DFT results

compound, symmetry, system, method, remark, result, measured
Pd2CoFe, Pmmm, -, PW91, -, total magnetic moment per atom 1.41 Bohr magnetons per atom, -
ordered PdGe0.5Si0.5, Pmc2_1, -, DFT (PBE), -, volume per atom 16.0 A^3/atom, -
(11-20)-oriented ordered PbS0.6Se0.4 surface, R-3m, 8.5 Å film, r2SCAN meta-GGA, -, calculated minimum direct band gap 1.523 eV, -
(11-20)-oriented Ga2CO surface, R3m, 6.6 Å film, DFT (PBEsol), -, surface energy per unit area 1.28 J/m², -
BAs, -, "point defect Al_B in a sheet, 1 in 16", DFT (PBE), -, ionization potential 5.12 eV, -
VTaSnS6, P312, -, DFT-LDA, -, DOS within ~0.2 eV of EF 0.485 states/eV per atom; spin polarization around the Fermi energy 55.67 %; largest local spin magnetic moment μ_spin 0.881 μ_B, -
ZrPI, P3m1, "two-dimensional crystal, 3 layers", PBE+D3(BJ), doubtful, WF 6.39 eV, -
TeS3, Im-3m, "point defect I_Te, 1 in 8", PET-OMAD-S (machine-learned potential), -, substitution energy E_sub 0.67 eV, -
layered α-AlLiO2, -, "point defect Va_Al^{0}, 64-atom cell", RPBE, -, net magnetic moment of the simulation cell (spin only) 3.001 μ_B; largest local spin magnetic moment μ_spin 0.303 μ_B, -
murashkoite (FeP), -, "(100) face, 5.1 Å film", DFT (PBEsol), not the ground state, WF 5.10 eV, -
(001)-oriented scheelite-type YAsO4 surface, -, 11.1 Å film, PET-MAD-S 1.6 (machine-learned potential), -, surface energy per unit area 0.90 J/m², -
ordered LiZnAs0.25P0.75, P-43m, -, HSE06@PBE, -, calculated bandgap energy 1.70 eV, -
ordered Al0.5In0.5P, P-4m2, -, WC, -, volume per atom 23.1 A^3/atom, -
GeSc2SeTe3, Imm2, "(100) surface, 14.5 Å film", DFT-LDA, -, electron affinity χ 4.58 eV, -
TaScO4, Cmmm, "point defect Sc_Ta^{0}, 24-atom cell, from the pure elements", DFT (PBE), -, ΔEf 3.22 eV, -
(010)-oriented SnSi5 surface, Imm2, "5.9 Å film, hydrogen-capped", DFT (PBEsol), -, ionization potential 4.34 eV, -
(11-20)-oriented wurtzite MgO surface, -, 6.6 Å film, DFT (PBEsol), -, surface energy per unit area 1.46 J/m², "MgO (Fm-3m): mean surface energy = 1 J/m² (298 K, in vacuum or inert gas)"
BiSbSe2Te, -, "point defect Se_Te^{0} (next to 2 Bi and 4 Sb) in a sheet, 20-atom cell", PBE0@PBE, -, calculated largest Eg near the Fermi energy 1.624 eV; calculated E_LUMO − E_HOMO 1.624 eV, -
RuCo3, Pm-3m, -, PET-OMat-S (machine-learned potential), -, volume per atom 11.5 A^3/atom, -
(11-20)-oriented GaScMgO4 surface, R3m, 6.6 Å film, DFT-LDA, -, ionization potential 6.19 eV, -
L10 CuNi, P4/mmm, -, DFT-LDA, -, a-axis length 2.436 angstrom; c 3.504 angstrom, -
rhombohedral graphite (C), R-3m, "Si substituting for C, 1 in 32", HSE06@PBE, "doubtful: the k-points may have missed a band edge, or a crossing of bands", calculated largest Eg near the Fermi energy 0.246 eV; calculated E_LUMO − E_HOMO 0.246 eV, "undoped C (diamond, Fd-3m): band gap = 5.3 eV (300 K)"
(010)-oriented HfAg2BaO4 surface, C2/m, 6.8 Å film, DFT (PBEsol), -, calculated minimum direct band gap 2.186 eV, -
(11-20)-oriented ordered In0.5Ga0.5P0.5As0.5 surface, R3m, 6.2 Å film, DFT-LDA, -, calculated minimum direct band gap 0.683 eV, -